Computed values

CaB6 (space group Pm-3m); r²SCAN; enthalpy of formation -0.48 eV per atom; vs experimental value: formation enthalpy -28.6 kcal/mol (298 K)
Al$_{7}$Pt$_{4}$Y$_{3}$ (space group C2/m); r²SCAN; enthalpy of formation -1.09 eV per atom
PmTl$_{3}$Cl$_{6}$ (space group P2$_{1}$/c); r2SCAN+rVV10; enthalpy of formation -1.80 eV per atom
Hf$_{9}$Bi$_{6}$Te$_{16}$ (space group P$\bar{3}$); r2SCAN+rVV10; enthalpy of formation -0.73 eV per atom
VCsF$_{3}$ (space group P6$_{3}$/mmc); r2SCAN+U; enthalpy of formation -3.02 eV per atom
In$_{10}$MgSe$_{10}$S$_{6}$ (space group R3m); r²SCAN; enthalpy of formation -0.77 eV per atom
CoSc$_{6}$Sb$_{2}$ (space group P$\bar{6}$2m); r²SCAN; enthalpy of formation -0.66 eV per atom
NaB$_{4}$P$_{5}$ (space group P$\bar{4}$m2); r²SCAN; enthalpy of formation -0.43 eV per atom
Ni7Pt2 (space group C2/m); r²SCAN; enthalpy of formation -0.07 eV per atom
BaK$_{2}$Te$_{2}$ (space group P2$_{1}$2$_{1}$2$_{1}$); rev-vdW-DF2; enthalpy of formation -1.24 eV per atom
Sr$_{3}$P$_{2}$H$_{4}$ (space group P2$_{1}$/m); r²SCAN; enthalpy of formation -0.78 eV per atom
Ga$_{3}$Sc$_{2}$Y$_{3}$O$_{12}$ (space group P31m); r²SCAN; enthalpy of formation -3.19 eV per atom